First-principles data

Formula, System, Functional, Remark, Result
Q³ α-cristobalite SiO₂(101) surface (4.9 SiOH nm⁻²), "band of the O-H stretch of OH bonded to Hf and Si (one mode per cell) at the reacting site before the step O-Hf(OMe)3* → O-HfH(OMe)2* + H2C=O (earlier: Hf(OMe)4 monomer binds at O-H and loses OMe as MeOH), 1.6 nm² surface cell", rev-vdW-DF2, such values missed their lab check in r2SCAN+rVV10, harmonic wavenumber 3567 cm-1
β-Si₃N₄(0001) with NH₂ and NH coverages of 6.0 and 6.0 nm⁻², "band of the Ru-C stretch of CH bonded to two C and Ru (mixed with the Ru-C stretch of C bonded to three C and Ru; one mode per cell) at the reacting site after the step N-H* + Ru(EtCp)(dmpd) → N-Ru(EtCp)* + Hdmpd (dmpd = 2,4-dimethylpentadienyl), 1.5 nm² surface cell", r²SCAN+rVV10, "such values missed their lab check in r2SCAN+rVV10; the product may have lower forms; less sure, as it couples to atoms that were held", harmonic wavenumber 470 cm-1; harmonic wavenumber with D in place of H 438 cm-1
clean Si(111)(2×2) with adatoms, "band of the Si-H stretch of SiH bonded to three Si (one mode per cell) at the reacting site after the step SiH2Cl2(g) → SiHCl2* + H* (at an adatom and the nearest rest atom (bare Si and bare Si)), 1.5 nm² surface cell", r²SCAN+rVV10, the product may have lower forms, harmonic wavenumber 2158 cm-1; anharmonic wavenumber (Morse estimate) 2079 cm-1; harmonic wavenumber with D in place of H 1552 cm-1
hydroxylated (1̄11) face of monoclinic-phase HfO₂ with singly coordinated OH at 2.3 nm⁻² and bridging OH at 2.3 nm⁻², "band of the rock of CH3 bonded to In (the higher in wavenumber of 2 such; 2 modes per cell) at the reacting site after the step O-H* + InMe3 → O-InMe2* + CH4, 1.3 nm² surface cell", rev-vdW-DF2, such values missed their lab check in r2SCAN+rVV10; the product may have lower forms, harmonic wavenumber (intensity-weighted mean) 709 cm-1